DFT results

Bi2Ca5O2 (#123), (001) in-plane biaxial strain of +1.2% by SOGGA11 -> median energy of the optical transitions 3.803 eV, energy relative to the unstrained cell 1.655 meV/atom, mean in-plane stress, positive in tension 1.154 GPa
AGS (#160) by HSE06+BSE -> median energy of the optical transitions 5.063 eV
KNbO6Sc2 (#146) by PBEsol -> median energy of the optical transitions 7.382 eV
Hf2Zr2S7Se (P3m1) by mTASK -> median energy of the optical transitions 5.928 eV
α-gallia (#167), under +2.25% shear between [11-20] and [1-100] by PBEsol -> median energy of the optical transitions 9.379 eV, energy relative to the unstrained cell 1.600 meV/atom, shear stress 2.325 GPa
beta-mercury(II) sulfide (#216) by mBJ -> median energy of the optical transitions 4.400 eV
Al6As5P (#146) by HSE06+BSE -> median energy of the optical transitions 4.495 eV
B3N4Sc (#215), P-42m ordering by HSE06 -> median energy of the optical transitions 10.41 eV
O8PbSn3 (#6), (001) in-plane biaxial strain of +2% by LDA -> median energy of the optical transitions 5.617 eV
Ba3Se4Zn (#167), uniaxial [0001] strain of -0.8% by PBEsol -> median energy of the optical transitions 5.211 eV, energy relative to the unstrained cell 0.465 meV/atom, uniaxial stress, positive in tension -0.506 GPa
ε-molybdic oxide by rev-vdW-DF2 -> median energy of the optical transitions 5.191 eV
CsRbSn2O3 (R-3m) by HSE06+BSE -> median energy of the optical transitions 3.880 eV